[DFT (r2SCAN)] BaMg2Au4Al (R-3m): Fermi-level DOS projected onto Ba 5d orbitals (per eV per Ba atom) = 0.85, Fermi-level DOS projected onto Au 5d orbitals (per eV per Au atom) = 0.077, Fermi-level DOS projected onto Al 3p orbitals (per eV per Al atom) = 0.58
[r2SCAN+U] LaMnO3 (P6_3/mmc): 450 nm reflectance = 16 %, 550 nm reflectance = 14 %, 633 nm reflectance = 14 %, 650 nm reflectance = 14 %
[DFT (r2SCAN)] Ti5Ir4Zn (P4/mmm) (remark: elastically unstable): D_calc = 11.9 g cm⁻³
[r2SCAN+rVV10] NaPu5Cl12 (C2/m): 6d orbital population per Pu atom (occupied states) = 1.0, DOS-weighted average of E − EF over occupied Pu 6d states = -6.32 eV, 5f orbital population per Pu atom (occupied states) = 5.8, DOS-weighted average of E − EF over occupied Pu 5f states = -0.64 eV, 3p orbital population per Cl atom (occupied states) = 5.4, DOS-weighted average of E − EF over occupied Cl 3p states = -5.86 eV
[r2SCAN shifted to the HSE06 gap] Ag3Mg2P5O16 (P2/c): n(0) = 1.63, high-frequency dielectric constant = 2.66, refractive index n (λ = 589 nm) = 1.64, optical anisotropy Δn in the long-wavelength limit = 0.024, refractive-index anisotropy at 589 nm = 0.025, Abbe number (νd) = 67
[DFT (r2SCAN)] Pr3Mn4Sn4 (Immm) (remark: 4f levels left out): calculated band gap including spin-orbit coupling = 0.00 eV
[DFT (r2SCAN)] Ba2Ag4SbAs3 (P-4m2): volume per atom = 24.4 Å³ per atom
[DFT (r2SCAN)] Ni8GaSi2 (C2/m): absorptive part of the interband relative permittivity at 3 eV = 8.4, absorptive part of the interband relative permittivity at 5 eV = 7.8
[r2SCAN+U] MnAl2TiO6 (R3): C15 = 5.2 GPa
[DFT (r2SCAN)] Sr2Au4Zn3Ga (P-4m2): principal EFG component Vzz at the Sr site = 0.68 ×10²¹ V/m², ηQ(Sr) = 0.67, magnitude of the Sr quadrupole coupling constant = 5.00 MHz, highest NQR transition frequency for Sr = 0.803 MHz, principal EFG component Vzz at the Ga site = -0.42 ×10²¹ V/m², ηQ(Ga) = 0.00
[DFT (r2SCAN)] Ca2Pt3Al4Ge (P-4m2): 450 nm reflectance = 60 %, 550 nm reflectance = 71 %, 633 nm reflectance = 67 %, 650 nm reflectance = 66 %
[r2SCAN shifted to the HSE06 gap] CaLa2NpN4 (Fmm2): calculated absorption onset relative to the band gap = 0.41 eV, direct absorption edge (α = 10 μm⁻¹) = 1.50 eV, absorption coefficient at 589 nm from direct transitions = 18 per μm, theoretical maximum power conversion efficiency of a 0.5 μm thick solar cell from direct absorption = 20.5 %